Calculated properties

HISS + one-dimensional multiphonon theory with HSE06 coupling gives Sb on Si's site in β-Si3N4 [P63/m] (net spin 0 μB at charge -1 and 1 μB at charge -2) (remark: it has rearranged away from the named sites; such values missed their lab check badly, and real capture can be far faster) a direct MPE electron capture cross section at room temperature (initial charge -1) of 9.7e-21 cm².

r2SCAN+rVV10//rev-vdW-DF2 predicts that NH2 on Al-terminated theta-CuAl2(001) (cell cross-section 1.46 nm^2) (remark: not checked against measurements; the surface itself rearranges; may be far too high, as forms that rebuild the surface were set aside) has an adsorbate formation energy averaged over the layer, 13.0 nm⁻², with chemical potentials set by NH3(g) and H2(g) of -0.80 eV.

HSE06//r2SCAN+rVV10 gives the removal of one surface atom as ZnCl2(g) on reorganized amorphous InGaZnO4 surface with OH termination after HCl adsorption to a coverage of 6.9 nm⁻² (1.16 nm^2 surface supercell) (remark: not checked against measurements; a rebuilt layer, which a real surface needn't reach; an upper bound; one patch of a glass that a learned potential made) a removal energy at the easiest site found, with any ligands taken from the surface of 1.21 eV.

HSE06 hybrid DFT predicts that wurtzite AlN:La with 16.7% cation substitution and La columns running along the c axis (unstrained single-domain Al40La8N48 supercell) (remark: the same calculation in r2SCAN+rVV10 missed its lab check) has a d33 piezoelectric coefficient of 3.6 pm/V, a d31 piezoelectric coefficient of -2.0 pm/V, a d15 piezoelectric coefficient of -6.3 pm/V and a d33,f of a substrate-clamped film along the c axis of 2.55 pm/V.